compound; symmetry; case; functional; remark; result
bixbyite In2O3; #206; N_i, net spin 2 μB at charge +1 and 1 μB at charge 0; r2SCAN + one-dimensional multiphonon theory with HSE06 coupling; "from an extrapolated curve; other routes probably dominate; such values missed their lab check badly, and real capture can be far faster"; electron capture cross section by direct multiphonon emission at room temperature for the defect in charge state +1 5.1e-20 cm²
bare (111)-oriented platinum surface; -; "surface Pt atom (bonded to 9 Pt, and to Cl of the adsorbate; level with the adsorbate-free surface's top heavy atom; one of 4 alike) beside the adsorbed product of the step TaCl5 → TaCl4* + Cl*, coverage 0.94 per nm²"; PBEsol ΔSCF on r2SCAN+rVV10 geometries; "its lab check passed, but had no case like this; the program warned about the relaxation's electronic state; the product may have lower forms"; "EB(Pt 4f7/2) (EF = 0, calibrated to one experimental line) 70.97 eV; Pt 4f7/2 BE shift from the substrate signal -0.09 eV"
reaction TiCpCl3* + SiCl3* → TiCpCl2* + SiCl4* on Si/Ti-terminated Ti5Si3(0001); -; -; rev-vdW-DF2; "this method missed its lab check; the program warned about an electronic state; close to its periodic image, so may depend on the cell's size; only an estimate, as no saddle converged"; barrier height from the separately adsorbed reactants 1.85 eV
reaction Zr(CH3C(CH2)CH3)CpCl2* → ZrCpCl2* + CH3C(CH2)CH3* on Al-terminated D023-ZrAl3(110); -; -; harmonic transition-state theory on RPBE//rev-vdW-DF2; -; log10 kb (s⁻¹ per site, unit coverages) at 300 °C -0.7